Computed values

[r2SCAN+rVV10] trigonal zirconium disulphide [P-3m1], cleavage on the (0001) plane, 1T-type polytype (remark: this method missed its lab check; leaves out plastic flow and lattice trapping): ideal brittle (Griffith) fracture toughness under mode I loading = 0.104 MPa m^0.5
[r2SCAN meta-GGA] cubic beryllium telluride [F-43m], cleavage on the (100) plane (remark: this method missed its lab check; the clean faces are a reconstruction, which may need heat to form; may depend on the slab's thickness; leaves out plastic flow and lattice trapping): Griffith K_Ic for the least tough crack-front direction = 0.392 MPa m^0.5, Griffith K_Ic for the toughest crack-front direction = 0.397 MPa m^0.5
[r2SCAN meta-GGA] hexagonal hafnium metal [P63/mmc], cleavage on the (11-20) plane (remark: this method missed its lab check; r2SCAN probably overstates the clean faces' magnetism; leaves out plastic flow and lattice trapping): ideal brittle (Griffith) fracture toughness under mode I loading = 0.83 MPa m^0.5